First-principles data

We ran r2SCAN, for the best-conducting or the mean polarisation on NiAs-type titanium monoantimonide and found that its energy of the lowest plasmon for the best-conducting or the mean polarisation is 17.43 eV. When ScMgCu4 in F-43m (wavelength: 633, thickness: 10) is calculated with PBE, for the best-conducting or the mean polarisation, the energy of the lowest plasmon for the best-conducting or the mean polarisation is 11.70 eV. We ran r2SCAN, for the best-conducting or the mean polarisation on hexagonal SrPa2Pt3P3 in P-6m2 (wavelength: 633, thickness: 10) and found that its energy of the lowest plasmon for the best-conducting or the mean polarisation is 15.90 eV. We ran r2SCAN, for the best-conducting or the mean polarisation on hexagonal BaSnGe4 in P6/mmm and found that its energy of the lowest plasmon for the best-conducting or the mean polarisation is 12.87 eV. We ran r2SCAN, for the best-conducting or the mean polarisation on hexagonal CaMgAl in P-62m and found that its energy of the lowest plasmon for the best-conducting or the mean polarisation is 11.52 eV. When rhombohedral SrSn4As5 in R-3m is calculated with r2SCAN, for the best-conducting or the mean polarisation, the energy of the lowest plasmon for the best-conducting or the mean polarisation is 15.32 eV. When tetragonal NaSrHg2 in P4/nmm is calculated with r2SCAN, for the best-conducting or the mean polarisation, the energy of the lowest plasmon for the best-conducting or the mean polarisation is 6.78 eV. We ran r2SCAN+rVV10, for the best-conducting or the mean polarisation on ThAsTe in P4/nmm (remark: above a zero of ε1 at 1.54 eV that is too damped to count) and found that its energy of the lowest plasmon for the best-conducting or the mean polarisation is 16.33 eV. When tetragonal CaBe2Ge2 in P4/nmm is calculated with r2SCAN, for the best-conducting or the mean polarisation, the energy of the lowest plasmon for the best-conducting or the mean polarisation is 15.56 eV. We ran PBEsol, for the best-conducting or the mean polarisation on tetragonal Li2CaPd2 in I4/mmm (wavelength: 633, thickness: 10) and found that its energy of the lowest plasmon for the best-conducting or the mean polarisation is 6.96 eV. We ran r2SCAN, for the best-conducting or the mean polarisation on cubic ZrCu2Zn in Fm-3m and found that its energy of the lowest plasmon for the best-conducting or the mean polarisation is 14.66 eV. We ran PBE, for the best-conducting or the mean polarisation on hexagonal BaYSi4 in P6/mmm (wavelength: 633, thickness: 10) and found that its energy of the lowest plasmon for the best-conducting or the mean polarisation is 12.45 eV.